{"compound": "AgBiCr4O14", "space_group": "I4, no. 79", "method": "DFT (r2SCAN)", "remark": "has imaginary modes; without LO-TO splitting", "highest Γ-point phonon frequency [cm^-1]": 1013}
{"compound": "BaAg2SnSe2S2", "space_group": "C2, no. 5", "method": "r²SCAN+rVV10", "remark": "without LO-TO splitting", "highest Γ-point phonon frequency [cm^-1]": 346}
{"compound": "Sr3Si2B6O16", "space_group": "P-1, no. 2", "system": "p-type conduction", "method": "HSE06 with spin–orbit coupling", "remark": "The holes are so heavy that they may hop rather than move in bands, which the calculation assumes", "largest ratio of power factor to scattering time at room temperature [×10¹⁰ W/(m K² s)]": 8.6, "largest ratio of power factor to scattering time at 600 K [×10¹⁰ W/(m K² s)]": 9.6, "largest ratio of power factor to scattering time at 900 K [×10¹⁰ W/(m K² s)]": 8.7}
{"compound": "SiTe", "space_group": "Cmc21", "system": "at 600 K", "method": "r²SCAN+rVV10", "cubic anharmonic force as a percentage of the harmonic force at classical thermal displacements": 23, "four-phonon share of heat-carrying phonon scattering in per cent": 18, "percentage of lattice thermal conductivity from wave-like tunnelling": 1}
{"compound": "Fe3Al2Si3", "space_group": "P-1", "system": "at 600 K", "method": "DFT (r2SCAN)", "median mean free path Λ of thermal energy carriers [nm]": 20, "median vg of heat-carrying phonons [km s⁻¹]": 4.6, "median heat-carrier lifetime [ps]": 4.1}
{"compound": "BaCuAs", "space_group": "P6_3/mmc, no. 194", "method": "r²SCAN+rVV10", "average self-force constant of Ba [N/m]": 69, "average self-force constant of Cu [N/m]": 63, "average self-force constant of As [N/m]": 100}
{"compound": "Ga3O3(PO4)", "space_group": "R3m, no. 160", "method": "DFT (r2SCAN)", "largest squared electromechanical coupling factor for thickness-shear vibration [%]": 10.5, "thin-film piezo coefficient e31f (max.) [C/m²]": 0.92, "energy-harvesting figure of merit FOM_max [GPa]": 9.7}
{"compound": "CaFeF5", "space_group": "P21/c", "system": "at 300 K", "method": "r²SCAN+U", "cubic anharmonic force as a percentage of the harmonic force at classical thermal displacements": 20, "four-phonon share of heat-carrying phonon scattering in per cent": 24, "percentage of lattice thermal conductivity from wave-like tunnelling": 43}
{"compound": "Sr2ZnSbP", "space_group": "Cmc2_1, no. 36", "method": "HSE06 with spin–orbit coupling", "intrinsic Seebeck coefficient at room temperature with DOS scattering [μV/K]": 960, "intrinsic Seebeck coefficient at 600 K with DOS scattering [μV/K]": 482, "intrinsic Seebeck coefficient at 900 K with DOS scattering [μV/K]": 313}
{"compound": "LuTiO3 perovskite", "system": "at 300 K", "method": "r²SCAN+U", "lattice thermal conductivity along the a axis [W/(m K)]": 5.0, "lattice thermal conductivity along the b axis [W/(m K)]": 4.0, "lattice thermal conductivity along the c axis [W/(m K)]": 4.3}
{"compound": "TaOBr3", "space_group": "C2/m", "method": "r²SCAN+rVV10", "average self-force constant of Ta [N/m]": 355, "average self-force constant of O [N/m]": 221, "average self-force constant of Br [N/m]": 93}
{"compound": "AgHg2AlS4", "space_group": "I-42m, no. 121", "method": "r²SCAN with spin–orbit coupling", "remark": "The undoped crystal's own electrons and holes change the coefficient by 10 μV/K or more up to 10¹⁹ per cm³ at 900 K, and the second set's often at heavier doping and lower temperature too. Those values, of which some even have their sign reversed, hang on the gap, and on giving electrons and holes the same relaxation time. r2SCAN usually makes a gap too narrow. HSE06 gives these bands a gap of 1.55 eV", "intrinsic Seebeck coefficient at 600 K [μV/K]": -548, "intrinsic Seebeck coefficient at 900 K [μV/K]": -359}